Calculated properties

Q: What does a collision-limit estimate on ωB97M-V//PBE0-D3(BJ) give for the gas-phase reaction LaCp3(C2H4) → LaCp3 + C2H4 (remark: not checked against measurements)?
A: The log₁₀ of the upper-bound high-pressure-limit rate coefficient in s⁻¹ at 200 °C is 12.6.